Computed values

Compound  System  Functional  Remark  per-cell infrared absorption intensity for light polarized normal to the surface [km/mol]
α-cristobalite SiO2(101) with 4.9 single silanols per nm²  band of the Si-O stretch of OH bonded to Hf and Si (one mode per cell) at the reacting site after the step Hf-O-H* + GaMe3 → Hf-O-GaMe2* + CH4 (earlier: HfCl4 binds at O-H and loses Cl as HCl, then H2O replaces the grafted group's Cl with OH, releasing HCl (three times)), 1.6 nm² cell  r²SCAN+rVV10  not checked against measurements; the product may have lower forms  33
uncovered (0001) face of ruthenium  band of the wag of NH2 bonded to two Ru (2 modes per cell) at the reacting site after the step N2H4 → NH2* + NH2* (N2H4 dissociates at its N-N bond), computational cell 1.0 nm² in area  r²SCAN+rVV10  not checked against measurements; the product may have lower forms  0.0